Calculated properties

## Zn4Pb3GeO8, 2D form
AM05 results
remark: doubtful: the cell and its end members may not have kept one structure
mixing energy relative to isostructural ZnPbO2 and ZnGeO2 sheets: -17.06 meV atom⁻¹

## Zn4PbGe3O8, sheet
DFT-PBE results
remark: doubtful: the cell and its end members may not have kept one structure
mixing energy relative to isostructural ZnPbO2 and ZnGeO2 sheets: -19.26 meV atom⁻¹